gaseous TiF4(AsH3)⁺ (doublet, in loosely held pieces, cation of: (arsine)tetrafluorotitanium) was studied in ωB97X-D3(BJ), where its shortest titanium–fluorine distance equals 1.725 Å and its titanium–arsenic distance equals 4.314 Å.